Computed values

crystal  space group  system  theory  remark  result
Se vacancy plus one Cl atom near the interface of amorphous HfO2 on monolayer WSe2  -  at a depth of 1.6 Å in single-layer WSe2 from interface 1  r²SCAN+rVV10  one site in one model; its depth differs with its charge; not checked against measurements  binding energy (positive if bound) relative to a free Cl atom (charge -1 before and after) 3.82 eV; binding energy (positive if bound) relative to a free Cl atom (charge -2 before and after) 4.22 eV; binding energy (positive if bound) relative to a free Cl atom (Fermi level at the CBM of monolayer WSe2) 4.17 eV
hydroxylated monoclinic HfO2(-111), with 2.3 terminal OH and 2.3 bridging OH per nm²  -  reaction O-H* + AlHMe2 → O-AlMe2* + H2 (first ligand exchange), periodic cell with a 1.31 nm² cross section  HSE06-D3(BJ)//r²SCAN+rVV10  not checked against measurements  adsorption energy before reaction (negative if bound) -2.82 eV; reaction energy (from the separated reactants to the separated products) -3.10 eV; reaction energy (from the separated reactants to the adsorbed products, before desorption) -3.20 eV; desorption energy of the gaseous product 0.10 eV
the aqueous conversion of [Ti(C2H8O7P2)(OH)2(H2O)2]²⁺ (octahedral, singlet, ligand bound by 2 phosphoryl O, protonated at alcohol O and phosphoryl O ×4) to [Ti(C2H6O7P2)(H2O)5]²⁺ (pentagonal bipyramidal, singlet, ligand bound by 2 phosphoryl O, protonated at alcohol O and phosphoryl O ×2)  -  balanced by liquid water; ligand, in any protonation state: 1-hydroxyethane-1,1-diphosphonate  ωB97M-V/SMD//B3LYP-D4 with no outer waters  not checked against measurements  standard Gibbs energy change at 25 °C 38.1 kJ/mol
amorphous InGaZnO4 quenched at 3 K/ps  -  O atom (neighbours Zn at 1.88 Å (which has 4 O), In at 2.09 Å (5 O), In at 2.09 Å (6 O)), no defects, quench #8, broadening = 1 eV, energy calibrated to expt. ZnO peak  r²SCAN with a full core hole  not checked against measurements; a learned potential made the glass  peak cross-section of the O K-edge absorption (1st of 4 peaks) 0.97 Mb; peak cross-section of the O K-edge absorption (2nd of 4 peaks) 0.74 Mb; peak cross-section of the O K-edge absorption (3rd of 4 peaks) 0.62 Mb; peak cross-section of the O K-edge absorption (4th of 4 peaks) 0.56 Mb
a-InZnO (In:Zn = 5:1)  -  O atom (bonded to 3 In; 2.69 Å from the defect) at an O vacancy holding two H (charge 0; as two H on metals; the missing O was bonded to 3 In; nearest metals In at 1.8 Å, In at 2.3 Å, In at 2.4 Å, In at 3.1 Å and In at 3.3 Å)  r²SCAN  not checked against measurements; a learned potential made the glass; with the core hole its sign may differ  initial-state O 1s binding-energy shift (relative to its element's mean in the defect-free film) -0.31 eV; initial-state O 1s binding-energy shift (relative to the same atom without the defect) 0.02 eV
2H-WSe2  -  complex formed by a W vacancy defect and O incorporated on the Se sublattice, 2H polytype, at the measured lattice, charge -2, C1 but nearly Cs symmetry, local vibrational mode: the highest of 3  GGA-PBEsol  the ground state's spin is unsure  harmonic wavenumber (72-site cell, one k-point) 595 cm-1
4H-SiC  P6_3mc  complex formed by a C vacancy defect and Cl incorporated on the C sublattice, 4H polytype, charge +3, on the C site with 4 Si at 1.89 Å and the C site with 4 Si at 1.88 to 1.90 Å, atom: Si with 2 C at 1.91 Å and 1 Si at 2.33 Å, 1.4 Å from the defect  r²SCAN ΔSCF  such values missed their lab check; the frozen core may make Si's shifts 10 to 20% too large  core-level Si 2p binding-energy shift (relative to the same site in the perfect crystal) 0.77 eV; core-level Si 2p binding-energy shift (relative to the mean over Si's sites in the perfect crystal) 0.78 eV; initial-state part of the Si 2p shift (relative to the same site in the perfect crystal) 1.38 eV; final-state (screening) part of the Si 2p shift (relative to the same site in the perfect crystal) -0.61 eV
beryllium-doped BAs (F-43m) with a dopant concentration of 5.7×10²⁰ atoms/cm³ (1.56% of the boron replaced)  -  periodically doped with neutral impurities, r2SCAN cell parameters from before doping, excluding SOC  TASK on r²SCAN geometries  not checked against measurements  dopant scattering potential for holes (rms matrix element times cell volume, between states 0.57 Å⁻¹ apart and 0.35 eV from the band edge) 31 eV Å³
In-site Sn near the a-HfO2/a-In3GaZn2O8 interface  -  4.0 Å into the amorphous In3GaZn2O8 from interface 2, at a site bonded to 5 O, Fermi level at the VBM of amorphous In3GaZn2O8, against grey Sn and tetragonal In  HSE06  one site in one model; a hybrid's energy for a metal is a doubtful reference; not checked against measurements  formation energy (charge +1) -2.11 eV
β-Si3N4(0001) with surface group densities of 6.0 nm⁻² for OH and 6.0 nm⁻² for NH  -  etch step (*N)2(*NH)Si(OH) + HF(g) + H2O(g) → (*N)2(*NH)SiF + H2O(g) + H2O(g) (HF replacing OH, with H2O as the proton's relay), periodic slab with a lateral area of 1.50 nm²  r²SCAN+rVV10  the surface is metastable, as it has a lower form  length of the new Si-F bond in the product 1.60 Å
Au on W's site in amorphous Ni55W45  -  mean over sites  r²SCAN  not checked against measurements; a learned potential made the glass; only 1 site gave a value; sites were chosen for an easy hop of the host's atom  binding energy to a neighbouring W vacancy (positive if they attract) 0.36 eV; barrier to hop into a neighbouring W vacancy 0.35 eV
bare α-Al2O3(0001) slab  -  band of the rock of CH3 bonded to Si (mixed with the Si-C stretch of CH3 bonded to Si; antisymmetric Si-C stretch of CH3 bonded to Si; the 4th highest in wavenumber of 4 such; 2 modes per cell) at the reacting site after the step SiMe3Cl → SiMe3* + Cl*, lateral cell size 1.4 nm²  r²SCAN+rVV10  such values missed their lab check in r2SCAN+rVV10; other bonds also changed, which the equation doesn't show; the product may have lower forms  harmonic wavenumber of the band's lowest mode 662 cm-1; harmonic wavenumber of the band's highest mode 680 cm-1
reaction SiH3CH3* → SiH2CH3* + H* on Si-terminated CoSi2(111) precovered with 4.0 (Cp) per nm²  -  simulation cell of 1.49 nm² in the surface plane  harmonic transition-state theory on RPBE//rev-vdW-DF2  the layer has a lower arrangement that the search missed; the barrier may be too high, as the path starts above the reactants' lowest state; the saddle is mainly another motion than the bond's breaking  log10 of the reaction probability per collision from the gas (300 °C, if the layer doesn't block it) -22.6
a-Al2SiO5  -  reaction Al-O + HCl → Al-Cl + H-O of one molecule with one Al-O bond, one representative scissile bond (1.81 Å), attacked Al centre bound to 4 O, leaving-group O bound to 1 Si and 2 Al at 112° and 122° to the scissile bond  r²SCAN on r²SCAN+rVV10 geometries  barely checked against measurements; a learned potential made the glass; other bonds change too; probably about 0.2 eV too low, to judge by coupled cluster on molecules; the search is unsure in glasses with a metal; includes the molecule's move from another atom, where it may react more easily  activation barrier (from the molecule's lowest state beside the bond) 2.13 eV
amorphous In2O3  -  O atom (neighbours In at 2.11 Å (which has 5 O), In at 2.19 Å (6 O), In at 2.31 Å (6 O), In at 2.34 Å (6 O), In at 2.62 Å (6 O); 2.44 Å from the defect) at an O vacancy (charge +2; the missing O was bonded to 3 In; nearest metals In at 2.2 Å, In at 2.3 Å, In at 2.4 Å, In at 3.1 Å and In at 3.2 Å)  r²SCAN with a full core hole  such values missed their lab check; a learned potential made the glass  shift of the onset of the O K-edge absorption (relative to the same atom without the defect) -0.01 eV; shift of the centroid of the O K-edge absorption (relative to the same atom without the defect) -0.26 eV
Ru(0001) covered by a quarter monolayer of hcp-hollow O in a (2×2) structure  -  band of the C-H stretch of CH3 bonded to N (the 2nd highest in wavenumber of 3 such; one mode per cell) at the reacting site after the step Ti(NMe2)4 → Ti(NMe2)3* + NMe2*, lateral cell size 1.0 nm²  rev-vdW-DF2  the product may have lower forms  mean length of the stretching bonds 1.126 Å